| Compound | Symmetry | System | Functional | Remark | Result |
|---|---|---|---|---|---|
| zinc-blende InP | F-43m | Se on P's site next to interstitial H, charge 0, C3v symmetry, local vibrational mode: the highest of 2 found about its light atoms, mainly a stretch of In-H | r2SCAN | rough, as the stretch pulls hard on its neighbours | change in harmonic wavenumber upon deuteration at the defect's H site -385.4 cm-1; H/D wavenumber ratio in the harmonic approximation on deuteration of the defect 1.409 |
| 4H-silicon carbide | - | (V_C–Mg_Si) defect complex, 4H polytype, charge -1, Cs symmetry, local vibrational mode: the highest of 3, mostly of atoms other than the defect's Mg, in a phonon gap | r2SCAN | its lab check passed, but had no case like this | harmonic isotopic frequency shift on replacing ²⁴Mg with ²⁶Mg at the defect's Mg site -1.0 cm-1 |